With r2SCAN+rVV10, we obtain for lanthanum bismuthide (100) (Fm3̄m) deposited on zinc selenide (110) (F4̄3m) a d_min (film–substrate) of 2.81 Å and an interface dipole (ID) of -0.79 eV.

With r2SCAN+rVV10, we obtain for Fm-3m NiSi2(111) on P-3m1 SnSe2(0001) a d_min (film–substrate) of 2.34 Å and an interface dipole (ID) of -0.55 eV.

With r2SCAN+rVV10, we obtain for HfRu (110) (Pm3̄m) deposited on bismuth ferrite (112̄0) (R3c) a d_min (film–substrate) of 2.03 Å and an interface dipole (ID) of -0.57 eV.

Calculations on chrome carbide (001) (Pnma) deposited on aluminum antimonide (100) (F4̄3m) with r2SCAN+rVV10 yield a d_min (film–substrate) of 2.15 Å and an interface dipole (ID) of 0.35 eV.